DFT results

## Sn2SbSe6 (C2/m, #12)
r2SCAN+rVV10 results
plasma frequency: 2.08 eV
root mean square (RMS) electron velocity on the Fermi surface: 4.75 ×10⁵ m/s
ρ_0 × λ: 55.3 ×10⁻¹⁶ Ω m²
lowest plasma frequency ω_p: 1.06 eV
plasma frequency along the direction where it is highest: 2.73 eV
resistivity–mean free path product along the best axis: 31.1 ×10⁻¹⁶ Ω m²

## MgSc5P6 (C2/m, #12)
DFT (r2SCAN) results
plasma frequency: 2.95 eV
root mean square (RMS) electron velocity on the Fermi surface: 5.53 ×10⁵ m/s
ρ_0 × λ: 32.7 ×10⁻¹⁶ Ω m²
lowest plasma frequency ω_p: 2.90 eV
plasma frequency along the direction where it is highest: 2.98 eV
resistivity–mean free path product along the best axis: 32.3 ×10⁻¹⁶ Ω m²

## Nb6Mo5Ru (Immm)
DFT (r2SCAN) results
plasma frequency: 6.23 eV
root mean square (RMS) electron velocity on the Fermi surface: 6.66 ×10⁵ m/s
ρ_0 × λ: 8.95 ×10⁻¹⁶ Ω m²
lowest plasma frequency ω_p: 5.81 eV
plasma frequency along the direction where it is highest: 6.68 eV
resistivity–mean free path product along the best axis: 8.05 ×10⁻¹⁶ Ω m²

## Au2SbTe (R-3m, #166)
DFT (r2SCAN) results
plasma frequency: 8.23 eV
root mean square (RMS) electron velocity on the Fermi surface: 11.1 ×10⁵ m/s
ρ_0 × λ: 8.61 ×10⁻¹⁶ Ω m²
lowest plasma frequency ω_p: 8.08 eV
plasma frequency along the direction where it is highest: 8.31 eV
resistivity–mean free path product along the best axis: 8.39 ×10⁻¹⁶ Ω m²

## CuNiMg4 (P4/mcc, #124)
DFT (r2SCAN) results
plasma frequency: 5.76 eV
root mean square (RMS) electron velocity on the Fermi surface: 7.70 ×10⁵ m/s
ρ_0 × λ: 12.2 ×10⁻¹⁶ Ω m²
lowest plasma frequency ω_p: 5.11 eV
plasma frequency along the direction where it is highest: 6.06 eV
resistivity–mean free path product along the best axis: 11.2 ×10⁻¹⁶ Ω m²

## LaYSb (I4/mmm)
r2SCAN+rVV10 results
plasma frequency: 2.67 eV
root mean square (RMS) electron velocity on the Fermi surface: 3.58 ×10⁵ m/s
ρ_0 × λ: 26.2 ×10⁻¹⁶ Ω m²
lowest plasma frequency ω_p: 1.77 eV
plasma frequency along the direction where it is highest: 3.02 eV
resistivity–mean free path product along the best axis: 20.4 ×10⁻¹⁶ Ω m²

## Ga2Pt4Sr (P42/mnm, #136)
DFT (r2SCAN) results
plasma frequency: 4.75 eV
root mean square (RMS) electron velocity on the Fermi surface: 6.42 ×10⁵ m/s
ρ_0 × λ: 14.7 ×10⁻¹⁶ Ω m²
lowest plasma frequency ω_p: 3.46 eV
plasma frequency along the direction where it is highest: 6.62 eV
resistivity–mean free path product along the best axis: 7.84 ×10⁻¹⁶ Ω m²

## IrNiGe2 (P21/m, #11)
DFT (r2SCAN) results
plasma frequency: 3.74 eV
root mean square (RMS) electron velocity on the Fermi surface: 6.16 ×10⁵ m/s
ρ_0 × λ: 23.2 ×10⁻¹⁶ Ω m²
lowest plasma frequency ω_p: 2.64 eV
plasma frequency along the direction where it is highest: 4.94 eV
resistivity–mean free path product along the best axis: 13.7 ×10⁻¹⁶ Ω m²